Simulation summary

3C-SiC, point defect Sb$_\text{Si}$, charge +1, no free-carrier scattering, 1e20 defects/cm³ / r2SCAN + T-matrix and Boltzmann transport (remark: this method missed its lab check on dopants that give free carriers; the defect's scattering is probably a little low; may not be converged in the phonon mesh) / thermal conductivity (lattice part, 200 K): 274 W/(m·K) / thermal conductivity (lattice part, 400 K): 168 W/(m·K) / thermal conductivity (lattice part, 600 K): 122 W/(m·K)